DFT results

pristine Mo(110), surface Mo atom (bonded to H and 10 Mo, and to C and Al of the adsorbate; 0.1 Å above the adsorbate-free surface's top heavy atom) beside reacted AlEt3 (split into C4H10Al (on Mo) and C2H5 (on Mo)), θ = 0.89 nm⁻² | r2SCAN+rVV10 (remark: other products may be lower) | d_Mo-H 2.07 Å | minimum Mo–Mo bond length 2.65 Å | upper end of the Mo–Mo bond-length range 3.19 Å | bond length between surface Mo and adsorbate C 2.35 Å | bond length between surface Mo and adsorbate Al 2.99 Å